crystal  theory  remark  0 K thermochemical limit for the reaction [eV]
dissociative (e,2e) ionization of gas-phase SnH(OH)3 to OH⁺ and neutral SnH(OH)2  PBE0-D3(BJ)//ωB97X-D3(BJ)  not checked against measurements  16.70